Compound  Case  Functional  Remark  E_surf [J m-2]  lab value
2H-gallium arsenide  (11-20)-oriented surface, film 4.1 angstroms in thickness  PBE+D3(BJ)  doubtful: it includes the strain energy of another functional's geometry  0.65  GaAs (zinc-blende, F-43m): surface energy = 0.86 J/m² ((110) face)